formula, theory, threshold displacement energy [eV]
Si recoil in SiC under −1% strain, PBEsol Born-Oppenheimer dynamics, 24.8